Computed values

[transition-state theory on PBEsol] a single Sn adatom at an A step (with a square microfacet) of Ti(0001) (remark: the same calculation in r2SCAN+rVV10 missed its lab check on barriers; the prefactor is assumed, and may be tenfold off; only a scale, as the barrier is under 3 kT): push-out rate per path for descending the step at 400 °C = 1.1e+11 s⁻¹
[transition-state theory on PBEsol with r2SCAN+rVV10's prefactor] a single Au adatom at a close-packed step of Ag(100) (remark: the same calculation in r2SCAN+rVV10 missed its lab check on barriers; the prefactor is assumed, and may be tenfold off): push-out rate per path for descending the step at 25 °C = 670 s⁻¹, push-out rate per path for descending the step at 100 °C = 53000 s⁻¹, push-out rate per path for descending the step at 250 °C = 7.9e+06 s⁻¹, push-out rate per path for descending the step at 400 °C = 1.3e+08 s⁻¹
[transition-state theory on RPBE with PBEsol's prefactor] adsorbed Zn monomer at a type-B step (triangular microfacet) on Pd(111) (remark: the same calculation in r2SCAN+rVV10 missed its lab check on barriers; the slab's magnetism may be an artefact; the prefactor is assumed, and may be tenfold off): push-out rate per path for descending the step at 25 °C = 4.6e+07 s⁻¹, push-out rate per path for descending the step at 100 °C = 4e+08 s⁻¹, push-out rate per path for descending the step at 250 °C = 4.7e+09 s⁻¹, push-out rate per path for descending the step at 400 °C = 1.9e+10 s⁻¹
[transition-state theory on PBEsol] adsorbed Zn monomer at a type-B step (triangular microfacet) on Rh(111) (remark: the same calculation in r2SCAN+rVV10 missed its lab check on barriers; the prefactor is assumed, and may be tenfold off): push-out rate per path for descending the step at 25 °C = 6.5 s⁻¹, push-out rate per path for descending the step at 100 °C = 1300 s⁻¹, push-out rate per path for descending the step at 250 °C = 560000 s⁻¹, push-out rate per path for descending the step at 400 °C = 1.6e+07 s⁻¹
[transition-state theory on RPBE with PBEsol's prefactor] single Ru adatom at a square-microfaceted A step of Ru(0001) whose edge has Sn in every third site (remark: the same calculation in r2SCAN+rVV10 missed its lab check on barriers; the adatom is metastable, as it's lower once it enters or rearranges the surface; functionals disagree on its spin; the added element's arrangement is assumed; the prefactor is assumed, and may be tenfold off): push-out rate per path for descending the step at 25 °C = 71000 s⁻¹, push-out rate per path for descending the step at 100 °C = 2.5e+06 s⁻¹, push-out rate per path for descending the step at 250 °C = 1.4e+08 s⁻¹, push-out rate per path for descending the step at 400 °C = 1.3e+09 s⁻¹
[transition-state theory on PBEsol] a single Co adatom at a B step (with a triangular microfacet) of Zr(0001) (remark: the same calculation in r2SCAN+rVV10 missed its lab check on barriers; a lower route may have been missed; relaxed in another spin state, of nearly the same energy; functionals disagree on its spin; the prefactor is assumed, and may be tenfold off): push-out rate per path for descending the step at 25 °C = 1e+08 s⁻¹, push-out rate per path for descending the step at 100 °C = 8.9e+08 s⁻¹, push-out rate per path for descending the step at 250 °C = 1e+10 s⁻¹, push-out rate per path for descending the step at 400 °C = 4e+10 s⁻¹
[transition-state theory on RPBE with r2SCAN+rVV10's prefactor] a single Pt adatom at a close-packed step of Au(100) (remark: the same calculation in r2SCAN+rVV10 missed its lab check on barriers; the adatom is metastable, as it's lower once it enters or rearranges the surface; the prefactor is assumed, and may be tenfold off): push-out rate per path for descending the step at 25 °C = 3.1e+08 s⁻¹, push-out rate per path for descending the step at 100 °C = 1.9e+09 s⁻¹, push-out rate per path for descending the step at 250 °C = 1.5e+10 s⁻¹, push-out rate per path for descending the step at 400 °C = 4.6e+10 s⁻¹
[transition-state theory on RPBE with r2SCAN+rVV10's prefactor] a single Ir adatom at a B step (with a triangular microfacet), with Ti in every second site of its edge, of Ir(111) (remark: the same calculation in r2SCAN+rVV10 missed its lab check on barriers; the adatom is metastable, as it's lower once it enters or rearranges the surface; the added element's arrangement is assumed; the prefactor is assumed, and may be tenfold off): push-out rate per path for descending the step at 25 °C = 3.1e+08 s⁻¹, push-out rate per path for descending the step at 100 °C = 1.9e+09 s⁻¹, push-out rate per path for descending the step at 250 °C = 1.5e+10 s⁻¹, push-out rate per path for descending the step at 400 °C = 4.8e+10 s⁻¹
[transition-state theory on PBEsol with r2SCAN+rVV10's prefactor] stepped Pt(100) surface with a single Rh adatom at a close-packed step (remark: the same calculation in r2SCAN+rVV10 missed its lab check on barriers; functionals disagree on its spin; the prefactor is assumed, and may be tenfold off): push-out rate per path for descending the step at 25 °C = 0.0082 s⁻¹, push-out rate per path for descending the step at 100 °C = 7.0 s⁻¹, push-out rate per path for descending the step at 250 °C = 15000 s⁻¹, push-out rate per path for descending the step at 400 °C = 1.1e+06 s⁻¹
[transition-state theory on RPBE with r2SCAN+rVV10's prefactor] adsorbed Ti monomer at a type-B step (triangular microfacet) on Cu(111) (remark: the same calculation in r2SCAN+rVV10 missed its lab check on barriers; the prefactor is assumed, and may be tenfold off): push-out rate per path for descending the step at 25 °C = 7.8e+10 s⁻¹
[transition-state theory on r2SCAN+rVV10] a single Mn adatom at an A step (with a square microfacet) of Zn(0001) (remark: this method missed its lab check on barriers; the adatom is metastable, as it's lower once it enters or rearranges the surface; the prefactor is assumed, and may be tenfold off): push-out rate per path for descending the step at 25 °C = 1.2e+11 s⁻¹
[transition-state theory on r2SCAN+rVV10] adsorbed Mo monomer at a type-B step (triangular microfacet) on Os(0001) (remark: this method missed its lab check on barriers; the prefactor is assumed, and may be tenfold off): push-out rate per path for descending the step at 25 °C = 2.1e-06 s⁻¹, push-out rate per path for descending the step at 100 °C = 0.0095 s⁻¹, push-out rate per path for descending the step at 250 °C = 140 s⁻¹, push-out rate per path for descending the step at 400 °C = 28000 s⁻¹
[transition-state theory on PBEsol] stepped V(110) surface with a single Cu adatom at a close-packed step (remark: the same calculation in r2SCAN+rVV10 missed its lab check on barriers; a lower route may have been missed; the prefactor is assumed, and may be tenfold off): push-out rate per path for descending the step at 25 °C = 5500 s⁻¹, push-out rate per path for descending the step at 100 °C = 270000 s⁻¹, push-out rate per path for descending the step at 250 °C = 2.4e+07 s⁻¹, push-out rate per path for descending the step at 400 °C = 2.8e+08 s⁻¹
[transition-state theory on r2SCAN+rVV10] isolated Rh adatom at the A-type step (square microfacet) of Re(0001) (remark: this method missed its lab check on barriers; the prefactor is assumed, and may be tenfold off): push-out rate per path for descending the step at 25 °C = 0.20 s⁻¹, push-out rate per path for descending the step at 100 °C = 90 s⁻¹, push-out rate per path for descending the step at 250 °C = 96000 s⁻¹, push-out rate per path for descending the step at 400 °C = 4.6e+06 s⁻¹
[transition-state theory on RPBE] stepped Ni(100) surface with a single Ta adatom at a close-packed step (remark: the same calculation in r2SCAN+rVV10 missed its lab check on barriers; the adatom is metastable, as it's lower once it enters or rearranges the surface; the prefactor is assumed, and may be tenfold off): push-out rate per path for descending the step at 25 °C = 170000 s⁻¹, push-out rate per path for descending the step at 100 °C = 4.5e+06 s⁻¹, push-out rate per path for descending the step at 250 °C = 2e+08 s⁻¹, push-out rate per path for descending the step at 400 °C = 1.6e+09 s⁻¹